DFT results

Mg4Nb2O9 in P321, P321 order with 8% unlike pairs by r2SCAN -> energy relative to the ordered P3̄c1 structure 134.4 meV per atom
orthorhombic FeRhNi₄ in Amm2, +1% isotropic strain within the (001) plane by r2SCAN -> N(E) within ~0.2 eV of E_F 0.763 states/eV per atom, spin polarization P close to the Fermi level -68.83 %, max. atomic spin moment m_s 3.117 μB
Rb2ZnSnTe4 in I-42m, -1.5% uniaxial strain along [001] by LDA -> effective mass of electrons 0.32 m₀
triclinic C₁₀H₂₀MgO₁₂ in P1̄, 1 GPa by r2SCAN+D3(BJ) -> effective mass of electrons 2.01 m₀
cubic RbMnC₃N₃ in Fm3̄m by PBEsol -> N(E) within ~0.4 eV of E_F 0.233 states/eV per atom, spin polarization P close to the Fermi level -90.49 %, max. atomic spin moment m_s 1.441 μB
tetragonal Pt₅Ni in P4/mmm, spins antiparallel between neighbouring (110) planes by HISS (remark: doubtful: it includes the strain energy of another functional's geometry) -> ΔE relative to the ferromagnetic (FM) start 265.1 meV per Ni atom
Pb5SnS3Te3 in P3m1, +1.2% uniaxial strain along [0001] by HSE06 -> average Poisson strain -0.369 %
rhombohedral Ru₃AgCo₃ in R3m, with the lattice vectors of Ru₃CuCo₃ by PBEsol -> N(E) within ~0.2 eV of E_F 1.176 states/eV per atom, spin polarization P close to the Fermi level -13.79 %, max. atomic spin moment m_s 1.380 μB